Computed values

crystal, case, functional, remark, stable charge state at the VBM of amorphous InGaZnO4 [e], "equilibrium defect charge in the n-type limit, E_F = E_C of amorphous InGaZnO4 [e]"
"C substituting for O, with F added, near the a-Al2O3/a-InGaZnO4 interface", 6.3 Å into the amorphous InGaZnO4 from interface 2, HSE, one site in one model; shallow levels aren't counted; includes a wider rearrangement of the stack, 4, 3
defect complex of an oxygen vacancy and an added hydrogen atom near the a-SiO2/a-InGaZnO4 heterointerface, 0.3 Å into the amorphous SiO2 from interface 1, r²SCAN, one site in one model; shallow levels aren't counted; the passivant doesn't stay bonded at the defect; its depth differs with its charge, 3, 1